Computed values

| Compound | Space group | System | Functional | Remark | Result |
|---|---|---|---|---|---|
| amorphous GaZnO_x (Ga/Zn = 1/1) | - | Ga atom (bonded to 4 O and 1 H; to 4 O without the defect; 1.78 Å from the defect) at an O vacancy holding one H (charge +1; as H on metal; the missing O was bonded to 1 Ga and 2 Zn; nearest metals Zn at 2.0 Å, Ga at 2.1 Å, Zn at 2.3 Å, Ga at 2.9 Å and Ga at 3.2 Å) | HSE06 on r²SCAN geometries | such values missed their lab check; a learned potential made the glass; the sign means little, as η is near 1 | ⁷¹Ga C_Q 23.3 MHz |
| vacuum-separated ZrO₂ (001) slab containing 6 cation layers and constructed from the monoclinic structure (space group P21/c) | - | 2×1 cell, bare, doped with 1 La for Zr and 1 interstitial H per 54 Å² cell, dopants in the outermost cation layer | one-shot HSE06 on r²SCAN+rVV10 orbitals and geometries | the same calculation in r2SCAN+rVV10 missed its lab check | E_seg vs. slab center (negative favors segregation) -2.164 eV per La |
| a-In–Ga–Zn–O with cation ratio In:Ga:Zn = 1:1:4 | - | O atom (neighbours Ga at 1.85 Å (which has 4 O), Zn at 1.94 Å (4 O), In at 2.13 Å (3 O); 2.68 Å from the defect) at an O vacancy holding one H (charge -1; as H on metal; the missing O was bonded to 1 In and 2 Zn; nearest metals Zn at 1.6 Å, Zn at 1.8 Å, In at 1.8 Å, Zn at 2.8 Å and In at 2.9 Å) | r²SCAN | not checked against measurements; a learned potential made the glass; metals trap two of the electrons, and in HSE06 such forms are almost never as stable as charge +1; without the cell's charged background, about 0.2 eV higher per unit of positive charge; with the core hole its sign may differ | initial-state ΔBE(O 1s) vs. the O mean in the defect-free film -0.36 eV; change in the atom's initial-state O 1s binding energy on introducing the defect -0.82 eV |
| hydroxyl-terminated α-Al₂O₃(0001) at a bridging OH coverage of 15.3 nm⁻² | - | N atom (bonded to 2 C and Al; accepting an H bond from O; one of 3 alike) of intact adsorbed Al(NMe2)3, coverage 0.73 per nm² | PBEsol ΔSCF on r²SCAN+rVV10 geometries | not checked against measurements | N 1s binding energy shift relative to N bonded to 2 C and Al in gas-phase Al(NMe2)3 -1.71 eV |
| one S atom on free-standing monolayer 1H-WSe2 with two Se vacancies, one in each face and as close as they can be | - | at the transition state for passing through | rev-vdW-DF2 on r²SCAN+rVV10 geometries | bonds of the sheet break open | total spin magnetic moment 2 μ_B |
| amorphous In-Zn oxide (In:Zn = 1:5) | - | O atom (bonded to 4 Zn; 3.31 Å from the defect) at an O vacancy holding two H (charge 0; as two H on metals; the missing O was bonded to 4 Zn; nearest metals Zn at 1.7 Å, Zn at 2.0 Å, Zn at 2.1 Å, Zn at 2.6 Å and In at 3.1 Å) | r²SCAN | not checked against measurements; a learned potential made the glass; with the core hole its sign may differ | initial-state ΔBE(O 1s) vs. the O mean in the defect-free film -0.28 eV; change in the atom's initial-state O 1s binding energy on introducing the defect 0.07 eV |
| ceria (CeO₂) | Fm-3m, #225 | Re_Ce | r²SCAN | this charge state isn't settled | nearest-neighbour distance dNN of Re (neighbour: O), charge -1 1.93 Å; Re displacement from the ideal lattice site, charge state -1 0.21 Å |
| silanol-terminated SiO₂ (α-cristobalite, (101) face) with 4.9 single ≡Si–OH sites per nm² | - | C atom (in C6H17N3Zr; bonded to 2 H, N and Zr) of the adsorbed product of the step O-Zr(NMe2)3* + O → O-Zr(NMe2)2(NMeCH2)* + OH (earlier: Zr(NMe2)4 binds at O-H and loses NMe2 as HNMe2), coverage 0.61 per nm² | r²SCAN ΔSCF on r²SCAN+rVV10 geometries | not checked against measurements; the product may have lower forms | initial-state part of the C 1s shift (relative to C bonded to 3 H and N in gaseous Zr(NMe2)4, a mean over 8 such atoms) 0.50 eV |
| a-In–Ga–Zn–O with cation ratio In:Ga:Zn = 3:1:1 | - | O atom (bonded to 2 In, 1 Ga and 1 Zn at 1.91 to 2.21 Å), defect-free, quenched sample 5 | r²SCAN | such values missed their lab check; a learned potential made the glass | C_Q (e²qQ/h) of ¹⁷O 3.04 MHz; electric-field-gradient (EFG) asymmetry η 0.43 |
| near-interfacial V_O center in the SiO₂ (amorphous)/β-Ga₂O₃(-201) stack | - | 1.7 Å into the β-Ga2O3 from interface 1, at a site bonded to 3 Ga | HISS | one site in one model; shallow levels aren't counted; a nearby site is lower; a lower state of another sort isn't counted | ground-state charge q at the p-type limit (EF = VBM) of β-Ga₂O₃ 2 e; stable charge state at EF = CBM of β-Ga₂O₃ 0.00 e |
| La substituted at the Ni position in non-crystalline Ni₅₅W₄₅ | - | mean over sites | PBEsol on r²SCAN geometries | not checked against measurements; a learned potential made the glass | E_sub (vs. bulk La and bulk Ni) 2.87 eV |
| monoclinic HfO2 | P21/c | C on O's site next to Nb on Hf's site, charge +2, spin 1/2, on the O site with 3 Hf at a mean 2.08 Å, about C1 symmetry, nucleus: O with 1 Nb at 1.99 Å and 2 Hf at 2.12 to 2.20 Å, 2.59 Å from the atom with the most spin | HSE | - | ¹⁷O isotropic hyperfine coupling constant -13.0 MHz; ¹⁷O anisotropic HFCC A_aniso (A∥ = A_iso + 2A_aniso) -10.1 MHz; ¹⁷O quadrupolar coupling constant CQ -1.97 MHz; EFG asymmetry (Vxx − Vyy)/Vzz 0.49; net spin within the atom's Voronoi cell 0.065 electrons; atomic s spin population ρs (PAW sphere) 0.002 electrons |
| substitutional Cl at the O site in amorphous InGaZnO₄ quenched at 270 K/ps | - | at an O site originally bonded to Ga at 1.82 Å, Ga at 1.84 Å, In at 2.31 Å | HISS | a learned potential made the glass; not checked against measurements; one site in one model; one of its charges may have a lower form; may include the glass's own relaxation; includes a lasting rearrangement of the glass | trap depth Ec − Et (1-/1+) 0.12 eV |
| TaC (tantalum carbide) | Fm-3m, #225 | unsupported 2.97-nm-thick nanosheet with (111) faces, made, 23 atomic layers, both faces Ta-terminated | r²SCAN | - | density of states at the Fermi level 0.314 states/(eV atom) |
| amorphous InGaO_x (In/Ga = 2/1) | - | Ga atom (neighbours O at 1.87, 1.88 and 1.91 Å; H at 1.55 Å; nearest metal Ga at 3.17 Å; 1.56 Å from the defect) at an O vacancy holding one H (charge +1; as H on metal; the missing O was bonded to 2 In and 2 Ga; nearest metals Ga at 1.8 Å, Ga at 2.6 Å, In at 2.7 Å, Ga at 3.5 Å and Ga at 3.5 Å) | HSE06 ΔSCF on r²SCAN geometries | not checked against measurements; a learned potential made the glass; includes a lasting rearrangement of the glass; without the cell's charged background, about 0.2 eV higher per unit of positive charge | Ga 2p core-level shift (CLS) from the mean Ga binding energy in the pristine film 0.29 eV |
| outward diffusion of C on Si-terminated RhSi (011) (MnP type) | - | axes b < a < c, 1.3 C atoms/nm², from its most stable site up to 2.15 Å deep to that on the surface | RPBE on rescaled rev-vdW-DF2 geometries | not checked against measurements; a lower route may have been missed | overall classical barrier height (ZPE excluded) 0.58 eV |
| beta-gallium oxide | - | Zn_Ga-Hf_Ga complex, charge +1, spin 1/2, on the Ga site with 4 O at a mean 1.84 Å and the Ga site with 6 O at a mean 2.00 Å, about C1 symmetry, nucleus: Hf with 6 O at 1.97 to 2.18 Å, part of the defect, 4.7 Å from the atom with the most spin | PBEsol on HSE06 geometries | the isotropic part lacks core polarization | ¹⁷⁷Hf Fermi contact hyperfine interaction -0.23 MHz; ¹⁷⁷Hf anisotropic hyperfine parameter b (A∥ = a + 2b) 0.14 MHz |
| ZrO₂ in the antipolar orthorhombic phase, space group Pbca (No. 61) | - | clamped to the polar phase's (101) plane at -2% biaxial strain, in its own lowest orientation | GGA-PBEsol | not checked against measurements | shortest cell edge in the pseudocubic setting 4.950 Å; middle pseudocubic lattice parameter 5.057 Å; max(apc, bpc, cpc) 5.243 Å |
| amorphous Si₃N₄ with NH₂ and NH surface densities of 4.3 and 4.3 nm⁻² | - | etch step (*N)2(*NH)Si(NH2) + HF(g) + NH3(g) → (*N)2(*NH)SiF + NH3(g) + NH3(g) (HF replacing NH2, with NH3 as the proton's relay), at the Si that starts bonded to N at 1.71, N at 1.71, N at 1.81 and N at 1.85 Å, whose 1.71 Å bond breaks, 1.16 nm² cell | HSE06-D3(BJ)//r²SCAN+rVV10 | r2SCAN+rVV10 missed its lab check on barriers; a proton is already shared or passed in the adsorbed state; its edge-sharing tetrahedra may be unusually reactive; one patch of a glass that a learned potential made; one site of one small amorphous model; the surface is metastable, as it has a lower form | activation energy from the adsorbed state 1.25 eV |
| Ge vacancy near the SiO₂/strained Si₀.₅Ge₀.₅(001) interface (in-plane lattice parameter of Si) | - | 6.2 Å into the Si0.5Ge0.5 from interface 2, at a site bonded to 2 Ge + 2 Si | HISS | one site in one model; not converged with the cell's size; the same calculation in HSE06 missed its lab check | 0/-1 trap level above the Si₀.₅Ge₀.₅ valence band edge 0.38 eV; -1/-2 trap level above the Si₀.₅Ge₀.₅ valence band edge 0.70 eV |
| Bi at the Σ7 (321)[-111] symmetric tilt grain boundary in fcc Cu | - | substituting for Cu 0.5 Å from the boundary plane, one solute atom per 0.96 nm² | r²SCAN | this method missed its lab check | energy change on moving the solute from a substitutional site in bulk Cu to the segregation site -0.95 eV |
| monolayer CuBiP₂S₆ in the CuInP₂S₆ structure | - | uniform polarization reversal at fixed lattice | DFT-LDA | not checked against measurements | switching barrier 162.97 meV per 10-atom cell |
| reaction SiCH3* → CH3* + Si* on Mo/Si-terminated tetragonal MoSi2(110) | - | - | harmonic transition-state theory on optB88-vdW//rev-vdW-DF2 | the same calculation in rev-vdW-DF2 missed its lab check on barriers | log10 of the forward rate constant in s⁻¹ at 200 °C 1.2; log10 of the forward rate constant in s⁻¹ at 300 °C 3.1; log10 of the forward rate constant in s⁻¹ at 400 °C 4.5; log10 of the reverse rate coefficient in s⁻¹ per surface site at 300 °C, for unit coverages of the reacting species 8.0 |
| ScAl | Pm-3m, #221 | unsupported 0.68-nm-thick nanosheet with (111) faces, made, 7 atomic layers, both faces Al-terminated, 300 K, current along [1-21] | RPBE on rescaled r²SCAN geometries | not checked against measurements | ballistic conductance per unit width at E − EF = -0.2 eV 4.22 G₀/nm; ballistic conductance per unit width at E − EF = -0.1 eV 2.63 G₀/nm; ballistic conductance per unit width at E − EF = +0.1 eV 3.25 G₀/nm; ballistic conductance per unit width at E − EF = +0.2 eV 2.48 G₀/nm |